First-principles data

formula & space group & case & method & result \\
\hline
Hf2Mn3Ga(10-10) slab & P63/mmc & 12.7 Å thick film & DFT (PBEsol) & net spin moment 0.21 μ_B/atom \\
Sr2SnSb2(100) slab & P4/mbm & 8.2 Å thick film & HSE06 hybrid DFT & theoretical VBM–CBM gap 0.00 eV \\
Li2BaGeO4 & I-42m & - & HISS+SOC & conduction-band effective mass 0.47 mₑ \\
U2N3 & P-3m1 & (10-11) surface, 8.3 Å film & DFT (PBEsol) & net spin moment 0.59 μ_B/atom \\